Relaxed structures from a DFT study of randomly placed Ge atoms on Cu sites in Cu (Fm-3m); 12.0 per 100 lattice sites

They can include metastable forms, forms that only their symmetry keeps from distorting, and reference structures, such as a clean host or a free molecule. Many lattices were held, and may come from another functional. Learned potentials proposed many of the starting structures, and made any amorphous part.

A periodic cell (183 Cu and 25 Ge atoms), relaxed in PBEsol with the lattice free:
208
Lattice="3.5929 -9.068 9.0438 3.5941 -7.2607 -10.8595 12.5912 5.4491 0.0018" pbc="T T T"
Cu 3.647 -7.241 -10.834
Cu 5.4 -7.246 -9.1
Ge 7.305 -5.525 -9.053
Cu 16.143 -3.637 -9.078
Cu 10.822 -5.496 -9.029
Cu 9.038 -3.622 -9.038
Cu 12.561 -3.627 -8.997
Cu 14.361 -1.822 -9.006
Ge 5.395 -9.13 -7.468
Cu 3.569 -7.26 -7.271
Cu 7.231 -7.302 -7.255
Cu 5.392 -5.429 -7.284
Cu 7.196 -3.623 -7.259
Cu 9.022 -9.101 -7.231
Cu 10.808 -7.291 -7.206
Cu 9.015 -5.49 -7.204
Cu 12.61 -5.464 -7.2
Cu 16.168 -5.453 -7.248
Cu 14.374 -3.63 -7.213
Cu 12.575 -1.8 -7.21
Cu 14.372 -0.011 -7.226
Ge 10.79 -3.707 -7.119
Ge 5.394 -7.309 -5.493
Cu 3.59 -5.457 -5.457
Cu 7.201 -5.449 -5.459
Cu 5.393 -3.614 -5.467
Cu 7.171 -1.837 -5.454
Ge 5.405 -10.987 -5.37
Cu 9.022 -10.876 -5.441
Cu 7.217 -9.116 -5.448
Cu 10.804 -9.083 -5.431
Cu 9.009 -7.299 -5.442
Cu 12.595 -7.269 -5.428
Cu 16.173 -7.252 -5.419
Cu 10.802 -5.506 -5.379
Cu 14.372 -5.448 -5.44
Cu 8.953 -3.657 -5.415
Cu 12.606 -3.628 -5.391
Cu 16.154 -3.65 -5.437
Cu 10.777 -1.823 -5.395
Cu 14.368 -1.83 -5.435
Cu 12.583 -0.027 -5.429
Cu 9.003 -5.517 -3.67
Cu 5.324 -1.802 -3.684
Cu 7.145 0.02 -3.714
Cu 9.007 -12.678 -3.622
Cu 7.229 -10.891 -3.616
Cu 10.787 -10.88 -3.622
Cu 14.359 -10.846 -3.637
Cu 5.369 -9.092 -3.612
Cu 9.024 -9.078 -3.649
Cu 12.581 -9.064 -3.637
Cu 16.176 -9.033 -3.603
Cu 3.552 -7.292 -3.64
Cu 7.212 -7.29 -3.641
Cu 10.804 -7.29 -3.625
Cu 14.38 -7.252 -3.645
Cu 17.99 -7.261 -3.572
Cu 12.579 -5.455 -3.642
Ge 5.382 -5.437 -3.609
Cu 16.167 -5.434 -3.616
Cu 3.554 -3.626 -3.623
Cu 7.166 -3.638 -3.647
Cu 10.813 -3.641 -3.626
Cu 14.369 -3.622 -3.637
Cu 8.98 -1.839 -3.611
Cu 12.577 -1.82 -3.616
Cu 10.847 -0.005 -3.634
Cu 14.356 -0.028 -3.622
Cu 12.586 1.8 -3.616
Ge 14.355 -12.772 -1.889
Cu 14.347 -9.017 -1.855
Ge 9.063 -3.775 -1.879
Ge 7.089 -1.7 -1.886
Ge 9.113 0.149 -1.858
Cu 9.005 -14.491 -1.798
Cu 7.2 -12.671 -1.825
Cu 10.786 -12.673 -1.803
Cu 5.38 -10.877 -1.799
Cu 12.558 -10.872 -1.832
Cu 16.127 -10.871 -1.799
Cu 9.016 -10.847 -1.827
Ge 7.194 -9.062 -1.809
Cu 10.805 -9.061 -1.822
Ge 17.982 -9.051 -1.789
Cu 5.378 -7.259 -1.807
Cu 9.016 -7.269 -1.82
Cu 12.574 -7.269 -1.823
Cu 16.157 -7.227 -1.809
Cu 3.515 -5.475 -1.811
Cu 7.198 -5.473 -1.797
Cu 10.832 -5.501 -1.817
Ge 14.35 -5.436 -1.804
Cu 1.753 -3.648 -1.791
Cu 12.581 -3.613 -1.81
Cu 16.164 -3.62 -1.826
Cu 3.535 -1.807 -1.809
Cu 10.787 -1.819 -1.796
Cu 14.34 -1.813 -1.832
Cu 5.314 0.031 -1.806
Cu 12.59 -0.009 -1.808
Cu 10.861 1.872 -1.832
Cu 12.637 3.644 -1.8
Ge 5.266 -3.626 -1.677
Cu 7.153 -14.523 0.016
Ge 8.907 -12.61 -0.008
Cu 7.144 -10.832 0.023
Cu 10.786 -10.848 -0.006
Ge 14.367 -10.692 0.004
Cu 5.368 -9.057 0.009
Cu 9.004 -9.038 0.011
Cu 12.534 -9.003 -0.015
Cu 16.204 -9.011 0.016
Ge 3.572 -7.254 0.013
Cu 7.204 -7.242 0.02
Cu 10.777 -7.24 0.003
Cu 14.379 -7.242 0.015
Cu 17.968 -7.209 0.001
Cu 8.995 -5.473 0.019
Cu 5.42 -5.447 0.037
Cu 12.573 -5.443 0.023
Cu 16.184 -5.438 0.011
Cu 10.822 -3.657 0.016
Cu 3.542 -3.64 0.041
Cu 7.25 -3.615 0.024
Cu 14.359 -3.621 0.015
Cu 1.805 -1.825 0.004
Cu 5.393 -1.781 0.032
Cu 12.573 -1.817 0.004
Cu 3.602 -0.024 -0.01
Cu 7.232 -0.02 0.013
Cu 10.837 0.006 0.042
Cu 14.345 -0.014 -0.005
Cu 5.412 1.788 -0.009
Cu 9.013 1.818 0.03
Cu 12.6 1.792 0.005
Ge 10.809 3.624 0.012
Ge 9.097 -1.822 0.258
Cu 7.163 -12.7 1.807
Cu 5.376 -10.859 1.786
Cu 8.974 -10.856 1.81
Cu 12.563 -10.885 1.788
Cu 7.172 -9.055 1.803
Cu 10.761 -9.06 1.789
Cu 14.385 -9.001 1.839
Cu 5.399 -7.241 1.812
Cu 8.987 -7.244 1.793
Cu 12.586 -7.216 1.787
Cu 16.165 -7.241 1.797
Cu 3.603 -5.426 1.818
Cu 7.2 -5.432 1.808
Cu 10.795 -5.433 1.802
Cu 14.391 -5.429 1.813
Cu 1.773 -3.701 1.753
Cu 5.423 -3.632 1.81
Cu 12.598 -3.621 1.796
Cu 16.182 -3.624 1.794
Cu 3.657 -1.838 1.775
Cu 14.366 -1.793 1.814
Cu 5.479 -0.05 1.826
Cu 12.587 0.004 1.828
Cu 10.783 1.8 1.85
Cu 9.012 -3.683 1.89
Cu 7.202 -1.84 1.875
Cu 10.87 -1.809 1.91
Cu 9.014 0.029 1.897
Cu 7.169 -10.88 3.583
Cu 8.937 -9.079 3.555
Ge 12.584 -9.069 3.585
Cu 5.391 -9.046 3.575
Ge 17.948 -7.257 3.608
Cu 3.604 -7.224 3.597
Cu 7.144 -7.245 3.565
Cu 10.785 -7.235 3.557
Cu 14.396 -7.215 3.618
Cu 8.962 -5.456 3.615
Cu 5.398 -5.427 3.597
Cu 12.619 -5.401 3.576
Cu 16.184 -5.421 3.581
Cu 3.628 -3.65 3.591
Cu 7.2 -3.639 3.63
Cu 10.799 -3.602 3.624
Cu 14.417 -3.597 3.557
Cu 12.637 -1.775 3.626
Cu 10.811 0.007 3.647
Cu 14.405 -0.007 3.601
Cu 9.006 -1.818 3.657
Cu 5.386 -10.908 5.428
Cu 7.105 -9.118 5.407
Ge 8.827 -7.347 5.406
Cu 5.394 -7.226 5.412
Cu 12.618 -7.193 5.377
Cu 3.659 -5.423 5.428
Cu 7.138 -5.419 5.413
Ge 10.781 -5.423 5.383
Cu 14.44 -5.419 5.392
Cu 8.961 -3.609 5.432
Ge 16.243 -3.607 5.427
Ge 12.686 -3.491 5.421
Cu 10.782 -1.771 5.432
Cu 14.46 -1.734 5.431
Cu 10.784 -7.288 7.183
Cu 8.925 -5.442 7.213
Cu 12.626 -5.397 7.2
Cu 5.416 -9.055 7.275
Cu 3.645 -7.219 7.252
Cu 7.133 -7.234 7.257
Cu 14.423 -3.601 7.269

A periodic cell (183 Cu and 25 Ge atoms), relaxed in PBEsol with the lattice free:
208
Lattice="3.6187 -7.2413 -10.8599 -10.838 3.615 -7.2301 7.212 10.8261 -3.6045" pbc="T T T"
Cu -1.828 3.595 -19.866
Cu 0 5.404 -19.865
Cu -5.393 -1.817 -18.072
Cu -3.608 -0.027 -18.083
Cu -1.882 1.779 -18.135
Cu -3.619 3.604 -18.072
Cu -0.028 3.622 -18.119
Cu -1.83 5.392 -18.059
Cu 1.766 5.385 -18.073
Cu 0.003 7.207 -18.059
Cu 5.359 5.401 -18.047
Ge -0.143 1.787 -16.435
Cu -5.402 -3.641 -16.253
Cu -7.197 -1.835 -16.286
Cu -3.62 -1.825 -16.262
Cu -5.401 -0.028 -16.29
Cu -1.853 -0.049 -16.283
Cu 3.616 1.744 -16.278
Cu -3.629 1.791 -16.275
Cu -1.877 3.644 -16.279
Cu 1.725 3.553 -16.25
Cu -3.624 5.432 -16.257
Cu -0.047 5.443 -16.291
Ge 3.566 5.38 -16.273
Cu -1.826 7.224 -16.268
Cu 1.777 7.24 -16.291
Cu 0.007 9.003 -16.287
Cu 5.401 3.583 -16.249
Cu 0.044 0.004 -14.556
Cu -3.624 -3.616 -14.467
Cu 1.811 -1.889 -14.481
Cu -5.414 -1.826 -14.491
Cu -1.819 -1.819 -14.502
Cu -7.169 -0.03 -14.507
Cu -3.625 -0.023 -14.491
Cu -5.391 1.769 -14.49
Cu -1.833 1.792 -14.491
Cu 5.434 1.79 -14.468
Cu -3.617 3.608 -14.467
Cu 7.177 3.611 -14.453
Cu -5.386 5.432 -14.464
Cu 1.788 5.442 -14.485
Cu 5.413 5.425 -14.463
Cu -0.02 7.224 -14.479
Cu 3.616 7.237 -14.484
Cu -1.764 8.967 -14.472
Cu 1.8 9.032 -14.494
Cu -0.02 -3.648 -14.443
Cu 3.69 -0.058 -14.439
Ge 1.937 1.791 -14.386
Cu 3.638 3.615 -14.443
Ge -0.124 3.806 -14.364
Cu -1.895 5.505 -14.439
Cu -3.647 7.249 -14.448
Cu -1.821 -3.609 -12.669
Cu -3.63 -1.792 -12.693
Ge -0.021 -1.823 -12.68
Cu 1.828 -0.058 -12.673
Cu -8.925 -0.003 -12.707
Cu -5.417 -0.023 -12.695
Cu -1.816 0.005 -12.731
Cu -7.19 1.777 -12.675
Cu -3.633 1.777 -12.712
Cu -0.012 1.811 -12.729
Cu -5.4 3.603 -12.669
Cu 5.407 3.614 -12.658
Cu -3.653 5.429 -12.657
Cu 7.19 5.445 -12.65
Ge 1.787 7.234 -12.672
Cu 5.412 7.245 -12.69
Cu -0.026 9.035 -12.655
Cu 3.598 9.006 -12.66
Cu -0.005 -5.443 -12.63
Cu 1.816 -3.681 -12.644
Ge 3.666 -1.858 -12.64
Cu 5.459 -0.02 -12.621
Cu 3.739 1.803 -12.642
Cu 7.178 1.785 -12.63
Cu -1.868 3.608 -12.636
Ge 8.925 3.606 -12.555
Cu 1.812 3.674 -12.634
Cu 3.588 5.422 -12.649
Cu -0.046 5.487 -12.575
Cu -5.418 7.211 -12.643
Cu -1.858 7.249 -12.634
Cu -3.616 9.016 -12.603
Cu -1.785 10.798 -12.626
Cu 0.002 -3.629 -10.864
Cu -1.833 -1.802 -10.875
Cu -7.188 -0.036 -10.873
Cu -3.625 -0.038 -10.901
Cu -0.012 -0.026 -10.913
Cu -8.973 1.769 -10.881
Cu -5.443 1.77 -10.909
Cu -1.838 1.757 -10.941
Ge 1.892 1.776 -10.932
Cu -7.176 3.574 -10.872
Cu -3.658 3.595 -10.905
Cu -0.019 3.559 -10.878
Cu -1.9 5.419 -10.891
Ge 7.31 7.319 -10.879
Cu 1.8 -5.419 -10.839
Cu 3.638 -3.644 -10.835
Cu 1.824 -1.847 -10.831
Cu 5.467 -1.835 -10.821
Cu 3.659 -0.035 -10.846
Cu 5.441 1.782 -10.815
Cu 3.582 3.599 -10.812
Cu 7.172 3.577 -10.805
Cu -5.404 5.406 -10.844
Cu 1.794 5.43 -10.789
Ge 5.334 5.358 -10.825
Cu 9.064 5.422 -10.837
Cu -3.646 7.226 -10.83
Cu 3.622 7.243 -10.844
Cu -0.055 7.304 -10.839
Cu -5.428 8.97 -10.765
Cu -1.844 9.037 -10.813
Cu 1.786 9.082 -10.842
Cu -3.626 10.814 -10.773
Cu -0.03 10.792 -10.83
Cu -1.829 12.56 -10.843
Ge -0.107 5.41 -9.162
Cu 1.859 -3.614 -9.076
Cu 0.014 -1.79 -9.083
Cu 3.653 -1.837 -9.056
Cu -1.83 -0.056 -9.073
Cu -5.445 -0.018 -9.062
Cu 1.828 -0.032 -9.067
Ge -0.057 1.706 -9.064
Cu -7.23 1.75 -9.069
Ge -3.681 1.769 -9.108
Cu -8.993 3.536 -9.092
Cu -5.431 3.594 -9.066
Cu -1.888 3.552 -9.121
Cu -3.656 5.4 -9.06
Cu 7.232 5.376 -9.064
Cu -1.867 7.229 -9.058
Cu 3.624 9.083 -9.065
Cu 5.449 -0.01 -9.049
Cu 3.647 1.815 -9.033
Cu 1.792 3.606 -8.998
Cu 5.408 3.595 -8.993
Cu -7.197 5.398 -9.03
Cu 3.62 5.423 -8.976
Cu -5.433 7.187 -9.013
Cu 5.444 7.24 -9.033
Ge 1.897 7.33 -8.986
Cu -7.227 9.019 -9.024
Cu -3.642 9.012 -9.019
Cu -0.04 9.06 -9.018
Cu -1.841 10.822 -9.01
Cu 1.752 10.84 -9.012
Cu -0.063 12.591 -9.012
Cu -1.804 -1.78 -7.258
Cu 1.878 -1.778 -7.259
Cu -3.616 -0.016 -7.262
Ge -10.781 3.584 -7.31
Cu -1.806 5.302 -7.311
Ge 7.372 7.12 -7.285
Cu -3.639 7.158 -7.275
Cu 0.022 7.213 -7.275
Ge 5.337 9.178 -7.291
Cu 0.005 -0.009 -7.232
Ge 3.662 0.007 -7.24
Cu -5.46 1.762 -7.23
Cu -1.814 1.819 -7.23
Cu 1.838 1.789 -7.219
Ge -7.206 3.585 -7.227
Cu -3.645 3.609 -7.25
Cu 3.639 3.621 -7.219
Cu -5.424 5.407 -7.22
Cu 1.856 5.433 -7.193
Cu 5.425 5.425 -7.198
Cu 3.656 7.253 -7.164
Cu -1.823 9.014 -7.245
Cu 1.783 9.063 -7.177
Cu -0.048 10.803 -7.204
Cu 3.526 10.877 -7.194
Ge 0.061 3.583 -7.03
Cu -1.792 0.064 -5.474
Cu -3.64 5.372 -5.452
Ge -1.722 7.01 -5.53
Cu 7.19 8.946 -5.463
Cu 0.04 -1.762 -5.44
Cu 1.829 -0.029 -5.426
Ge -3.647 1.806 -5.398
Cu 0.035 1.75 -5.357
Cu 3.659 1.807 -5.423
Cu -5.442 3.604 -5.393
Cu -1.826 3.584 -5.378
Cu 1.898 3.589 -5.363
Cu 0.103 5.392 -5.367
Cu 3.61 5.387 -5.391
Cu 1.826 7.226 -5.397
Cu 3.58 9.066 -5.371
Cu 5.382 10.863 -5.398
Ge 5.337 7.154 -5.233
Cu 0.015 -0.012 -3.607
Cu -1.81 1.815 -3.573
Ge 1.852 1.79 -3.577
Cu 0.008 3.59 -3.592
Cu 3.66 3.599 -3.58
Cu 1.868 5.402 -3.589
Cu 3.566 7.238 -3.534
Cu 5.387 9.058 -3.546
Cu 0.007 1.792 -1.79
Cu 1.841 3.589 -1.764

A periodic cell (183 Cu and 25 Ge atoms), relaxed in PBEsol with the lattice free:
208
Lattice="0.0229 7.2447 10.8236 -0.0175 -10.8783 7.2232 14.4434 0.0303 0.0103" pbc="T T T"
Cu 10.792 0.021 0.011
Cu 0.029 -1.734 1.712
Cu 3.616 -1.782 1.78
Ge 7.121 -1.706 1.816
Ge 10.917 -1.7 1.832
Cu 1.814 -0.011 1.796
Cu 5.378 0.042 1.816
Cu 9.034 0.062 1.836
Cu 12.686 0.075 1.829
Ge 0.097 -3.527 3.386
Cu 5.441 -5.398 3.614
Cu 3.626 -3.602 3.593
Cu 7.189 -3.607 3.6
Cu 10.799 -3.602 3.604
Cu 1.871 -1.761 3.585
Cu 5.389 -1.793 3.624
Cu 9.018 -1.784 3.609
Cu 12.689 -1.762 3.646
Cu 0.024 0.031 3.615
Cu 3.634 0.011 3.621
Cu 7.225 0.059 3.632
Cu 10.848 0.053 3.64
Cu 1.839 1.783 3.646
Cu 5.432 1.801 3.65
Cu 9.045 1.832 3.632
Cu 12.645 1.852 3.64
Cu 8.979 -7.251 5.45
Cu 12.519 -7.28 5.393
Cu 1.791 -7.237 5.424
Ge 0.086 -5.411 5.424
Cu 3.64 -5.398 5.441
Cu 7.204 -5.426 5.407
Cu 10.764 -5.444 5.408
Cu 12.65 -3.656 5.368
Cu 1.877 -3.581 5.414
Cu 5.394 -3.605 5.392
Cu 9.03 -3.604 5.39
Cu 3.651 -1.804 5.403
Cu 10.835 -1.825 5.387
Cu 7.223 -1.737 5.365
Cu 1.857 -0.016 5.401
Cu 5.429 0.019 5.419
Cu 9.026 0.024 5.388
Cu 12.637 0.068 5.42
Cu 3.668 1.818 5.408
Cu 7.242 1.823 5.422
Cu 10.831 1.859 5.418
Cu 14.444 1.858 5.418
Cu 9.038 3.631 5.436
Cu 12.645 3.642 5.442
Cu 5.491 -7.229 5.472
Ge 0.025 -1.71 5.508
Cu 1.825 3.633 5.473
Ge 7.214 -3.515 7.121
Cu 3.617 -10.863 7.22
Cu 7.216 -10.841 7.23
Cu 1.804 -9.076 7.193
Cu 5.419 -9.077 7.217
Cu 9.005 -9.051 7.247
Cu 12.54 -9.111 7.22
Ge 14.292 -7.381 7.226
Cu 3.634 -7.24 7.197
Cu 10.792 -7.24 7.209
Cu 1.859 -5.427 7.245
Cu 5.424 -5.416 7.247
Cu 9.001 -5.428 7.192
Cu 12.667 -5.439 7.205
Cu 0.028 -3.639 7.25
Cu 3.616 -3.626 7.229
Cu 10.869 -3.645 7.175
Cu 1.828 -1.822 7.247
Cu 5.421 -1.774 7.197
Cu 9.047 -1.783 7.17
Cu 12.639 -1.841 7.204
Cu 3.654 -0.007 7.206
Cu 7.223 0.031 7.198
Ge 10.83 0.028 7.201
Ge 1.835 1.74 7.158
Cu 5.469 1.823 7.212
Cu 9.012 1.843 7.217
Cu 12.614 1.871 7.227
Cu 7.259 3.638 7.224
Cu 10.819 3.646 7.231
Ge 3.758 3.74 7.236
Cu 14.431 3.656 7.248
Cu 7.236 -7.25 7.263
Cu 14.416 0.058 7.297
Cu 3.574 -9.135 9.027
Cu 7.225 -9.065 9.048
Cu 10.822 -9.047 9.047
Cu 9.055 -7.284 9.046
Ge 10.857 -5.442 9.02
Cu 12.682 -3.651 9.012
Cu 1.792 -3.628 9.043
Cu 5.438 -3.607 9.035
Cu 9.049 -3.589 8.987
Cu 0.005 -1.837 9.031
Ge 3.633 -1.803 9.036
Cu 7.22 -1.767 9.002
Cu 10.831 -1.836 8.977
Cu 1.811 0.01 9.032
Cu 5.451 0.037 9.009
Cu 9.007 0.023 8.996
Cu 12.576 -0.006 9.027
Cu 3.661 1.835 9.008
Cu 7.23 1.825 9.01
Cu 10.794 1.855 9.041
Cu 1.829 3.618 9.012
Cu 5.489 3.64 9.044
Cu 9.02 3.649 9.017
Cu 12.585 3.695 9.038
Cu 10.805 5.444 9.027
Cu 3.678 5.464 9.047
Cu 7.255 5.453 9.032
Cu 14.446 5.469 9.02
Cu -0.005 -9.107 9.074
Ge 1.873 -7.327 9.057
Ge 5.35 -7.348 9.052
Cu 12.615 -7.27 9.073
Cu 0.031 -5.482 9.052
Cu 3.617 -5.414 9.052
Ge 7.299 -5.433 9.131
Ge 14.31 1.873 9.14
Cu 10.833 -3.669 10.828
Cu 1.814 -1.818 10.838
Cu 5.431 -1.787 10.848
Ge 8.988 -1.822 10.812
Ge 12.632 -1.849 10.818
Cu 3.649 0.039 10.807
Cu 7.204 0.016 10.811
Cu 10.783 0.011 10.813
Cu 14.39 0.012 10.8
Cu 5.437 1.821 10.815
Cu 8.989 1.805 10.77
Cu 1.839 1.85 10.809
Cu 3.657 3.626 10.804
Cu 7.215 3.627 10.825
Cu 0.019 3.668 10.82
Cu 10.807 3.664 10.825
Cu 1.851 5.431 10.789
Cu 5.428 5.454 10.808
Cu 12.661 5.488 10.795
Cu 0.003 -7.274 10.874
Cu 7.245 -7.279 10.874
Cu 10.824 -7.257 10.874
Cu 3.623 -7.249 10.906
Cu 9.046 -5.459 10.905
Cu 12.652 -5.469 10.871
Cu 5.425 -5.421 10.86
Cu 0.003 -3.648 10.858
Cu 3.661 -3.592 10.866
Cu 7.209 -3.612 10.86
Cu 12.538 1.861 10.861
Cu 9.024 5.451 10.852
Ge 1.822 -5.345 10.972
Ge 1.73 0.017 12.541
Cu 5.472 -7.233 12.642
Cu 12.634 -3.652 12.643
Cu 5.437 -3.591 12.65
Cu 9.007 -3.635 12.642
Cu 10.794 -1.825 12.638
Cu 5.449 -0.007 12.627
Cu 8.987 -0.028 12.636
Cu 12.584 -0.048 12.599
Cu 3.657 1.813 12.617
Cu 7.182 1.755 12.628
Cu 10.753 1.751 12.58
Cu 14.402 1.832 12.585
Ge 8.996 3.473 12.636
Cu 5.401 3.618 12.619
Cu 1.913 3.652 12.554
Cu 12.636 3.677 12.595
Cu 10.831 -5.454 12.663
Cu 3.673 -5.39 12.672
Cu 7.224 -5.424 12.657
Cu 14.424 -5.431 12.698
Cu 1.829 -3.564 12.698
Cu 3.637 -1.778 12.662
Cu 7.206 -1.808 12.66
Cu 14.426 -1.813 12.67
Ge 12.449 1.729 14.332
Cu 8.993 -5.437 14.443
Cu 3.66 -3.591 14.445
Ge 10.81 -3.614 14.45
Cu 14.428 -3.609 14.427
Cu 1.809 -1.754 14.44
Cu 12.615 -1.817 14.448
Cu 10.729 -0.062 14.435
Cu 14.383 0.029 14.437
Cu 1.85 1.814 14.397
Cu 1.808 -5.422 14.463
Cu 5.498 -5.368 14.467
Cu 12.634 -5.44 14.462
Cu 7.229 -3.604 14.455
Cu 5.467 -1.821 14.466
Cu 8.977 -1.817 14.481
Ge 3.746 0.024 14.532
Cu 7.242 -0.012 14.457
Cu 8.986 1.774 14.471
Ge 1.826 -3.618 16.216
Cu 14.412 -1.814 16.188
Cu 5.463 -3.607 16.26
Cu 8.997 -3.631 16.282
Cu 12.609 -3.624 16.252
Cu 3.655 -1.796 16.26
Cu 7.235 -1.809 16.279
Cu 10.782 -1.813 16.271
Cu 14.436 -3.589 18.027
